NaMgSb in F-43m, cubic
functional: LDA
lowest optical phonon at the zone centre (negative if imaginary): 186.7 cm⁻¹
birefringence (extraordinary less ordinary index): 0.000